First-principles data

## reconstructed adsorbate-free β-Si3N4(0001), one impact of a neutral 25 eV He atom, normally incident, aimed 1.78 Å from N at depth 0.8 Å and 0.46 Å from Si at depth 1.9 Å, substrate temperature 0 K, depths relative to the highest substrate atom, negative above it
r2SCAN molecular dynamics results
remark: the pseudopotentials make the closest collision's repulsion too low; one trajectory, not a mean
slab kinetic energy at 0.4 fs: 0.00 eV
slab kinetic energy at 2.2 fs: 0.00 eV
slab kinetic energy at 4.1 fs: 0.00 eV
slab kinetic energy at 6 fs: 0.02 eV
slab kinetic energy at 8.4 fs: 0.62 eV
slab kinetic energy at 8.9 fs: 1.15 eV

## partially Cl-exchanged H–Si(100)-(2×1), one H per dimer atom before 6.8 exchanges of H for Cl per nm², one impact of a neutral 25 eV Ar atom, incidence along the surface normal, impact parameter 1.95 Å with respect to Cl at height 1.9 Å and 1.23 Å with respect to Si at depth 2.5 Å, surface temperature 0 K, depth counted downward from the top host atom
r2SCAN molecular dynamics results
remark: one trajectory, not a mean
slab kinetic energy at 39.2 fs: 3.65 eV
slab kinetic energy at 45.9 fs: 4.08 eV
slab kinetic energy at 66.5 fs: 5.99 eV
slab kinetic energy at 118.3 fs: 7.81 eV
slab kinetic energy at 328.3 fs: 5.23 eV
slab kinetic energy at 487.3 fs: 5.64 eV